Calculated properties

Pb2ZnS3 (P3m1, No. 156) by MACE-MPA-0 (machine-learned potential) => volume per atom 29.5 Å³/atom